| Compound | Space group | Case | Method | Remark | Result |
|---|---|---|---|---|---|
| L12 PtNi3 | Pm-3m | Ga substituting for Pt, 1 in 8 | AM05 | - | density of states within about 0.4 eV of the Fermi level 1.512 states/eV per atom; spin polarisation near the Fermi level -50.81 %; net spin moment of the cell 17.13 μB; largest spin moment on one atom 0.655 μB |
| RuAuZn2 | P4/mmm | neutral Au on the Zn site, supercell size: 32 atoms | HSE06 hybrid DFT | - | density of states within about 0.4 eV of the Fermi level 0.278 states/eV per atom |
| Zn4SeTe3 | P-43m | neutral Zn self-interstitial, 32-atom cell, μi = μi(pure element) | r2SCAN meta-GGA | - | formation energy 2.55 eV |
| silicon monophosphide | - | Ge at the Si position in a sheet, site fraction 1/32 | r2SCAN meta-GGA | - | lattice constant a 3.523 Å; height between the outermost atoms 4.410 Å; mean distance from the doped site to its 4 nearest neighbours 2.350 Å; change in area per atom 0.167 % |
| Mg5In2Ga | I4/mmm | - | r2SCAN meta-GGA | - | formation energy -0.09 eV/atom |
| HfP2O6F2 | P-3m1 | freestanding sheet, 2 monolayers | MGGAC | - | ionization energy 8.70 eV |
| FeNi6Ge | P4/mmm | neutral Ni on the Ge site, supercell size: 32 atoms | DFT (PBEsol) | - | mean outward shift of the defect site's first shell of neighbours -0.015 Å; largest shift of a host atom 0.027 Å |
| Pd9CuBi2 | P4/mmm | In at the Pd position (site 4 of 4), site fraction 1/18 | HISS | - | density of states within about 0.4 eV of the Fermi level 0.230 states/eV per atom |
| Pt2S3Se | C2/m | freestanding sheet, 2 monolayers | HSE06+D3 | - | electron affinity 4.49 eV |
| AgGaSO | I2_12_12_1 | - | SevenNet-l3i5 (machine-learned potential) | - | volume 17.9 Å³/atom |
| CaYPt2 | Fm-3m | (110) surface, 12.1 Å film | HSEsol | doubtful: it includes the strain energy of another functional's geometry | surface energy 1.04 J/m2 |
| MgCu2Zn4 | R-3m | - | DFT-LDA | - | density of states within about 0.2 eV of the Fermi level 0.196 states/eV per atom |